Computed values

We ran DFT (LDA) on NiCuAl (001) (space group Cmcm) (slab thickness = 7.6 Å) (remark: doubtful: it includes the strain energy of another functional's geometry) and found that its surface energy is 2.24 J/m2.

We ran DFT-PBEsol on Cu2GeTeSe2 (space group Cmc21) and found that its formation energy is -0.16 eV/atom.